DFT results

Ge/Ni(100) (single adatom) by RPBE (remark: not checked against measurements) => E_ad, free-atom reference (negative for exothermic adsorption) -4.552 eV
one carbon atom incorporated on the aluminum sublattice in the outermost plane of the aluminum-terminated (100) face of NiAl, relaxed C position: off-site by RPBE on rescaled rev-vdW-DF2 geometries (remark: the same calculation in rev-vdW-DF2 missed its lab check on pure metals; reference state: a host atom moved far off its site; reference state: metastable, as a structure with a displaced host atom lies lower) => ΔE_seg (this site minus the equivalent site at 5.7 Å depth) -2.59 eV
C-type Y2O3, Zn atom occupying an Y lattice site, Y site type: 6 × O at mean 2.28 Å, spin polarization 3 μB at q = +2 and 2 μB at q = +1, metastable minimum used for q = +1 by DD-r2SCAN (remark: the same atoms are lower as another defect; the spin is unsure; such values missed their lab check) => PL FWHM (0 K, electron capture, initial charge +2) 0.48 eV
Ru(0001), with a quarter layer of O in hcp hollows (2×2), band of the in-plane vibration of H bonded to three Ru (the lower in wavenumber of 2 such; one mode per cell) at the reacting site after the step Pt(MeCp)Me3 → C9H15Pt* + H* (Pt(MeCp)Me3 dissociates at a C-H bond of the ring's methyl), 1.0 nm² cell by DFT (PBEsol) (remark: such values missed their lab check in r2SCAN+rVV10; the product may have lower forms) => harmonic normal-mode frequency 749 cm^-1
monoclinic ZrO2, Hf–Y complex (Hf(Zr)–Y(Zr)), charge +1, spin 1, about C1 symmetry, nucleus: Hf with 7 O at 2.04 to 2.26 Å, part of the defect, 3.83 Å from the atom with the most spin by PBEsol on HSE06 geometries (remark: the isotropic part lacks core polarization) => isotropic hyperfine coupling constant of ¹⁷⁷Hf -0.25 MHz, ¹⁷⁷Hf anisotropic hyperfine parameter b (A∥ = a + 2b) 0.03 MHz
pristine GaAs (110) facet, O atom (bonded to Ga and As of the surface) of adsorbed atomic O, θ = 0.74 nm⁻² by r2SCAN ΔSCF on r2SCAN+rVV10 geometries (remark: not checked against measurements; a bond of the surface opens) => ΔE_B(O 1s) relative to O bound to 2 H in H2O(g) -5.11 eV, initial-state term of ΔE_B(O 1s) relative to O attached to 2 H in H2O gas -0.09 eV, final-state term of ΔBE(O 1s) vs. gas-phase H2O (reference O bonded to 2 H) -5.02 eV
the aqueous cleavage of the Sn-O bond of Sn(CH3)(OH)2-OSn(OH)2CH3 (a cluster model of a tin-oxo resist) by water, 3 further explicit waters, in pure water, hydrolysis by LC-ωPBE-D3(BJ)/SMD//B3LYP-D4 (remark: this method missed its lab check; the change with temperature is unreliable; the metal has fewer neighbors than in many solids, so may react far more easily than its film; the metal may hold too few waters; ωB97M-V's barriers on metals are below measured ones; forms with a further bridge, which can be much lower, were left out) => log10 k (Eyring, per bond, k in s⁻¹, 80 °C, pure water) 9.7, log10 k (Eyring, per bond, k in s⁻¹, 160 °C, pure water) 8.9
CoSi in P213, antisite disorder, long-range order parameter 0.90, where 1 is ordered and 0 random, begun with parallel moments, atoms at rest, averaged over directions, two spin channels in parallel by PBEsol + Kubo-Greenwood (remark: not checked against measurements; spin mixing could raise it; unreliable and perhaps mostly an artifact, as the method gives even the perfect crystal a sizable resistivity; the host has few or slow carriers, so it may be off severalfold) => residual electrical resistivity 343 μΩ·cm